Simulation summary

rhombohedral Mo$_{3}$As$_{2}$P (space group R32, #155) by LAK (remark: doubtful: it includes the strain energy of another functional's geometry) → mixing energy relative to MoP and MoAs in the P$\bar{6}$m2 structure 19.18 meV per atom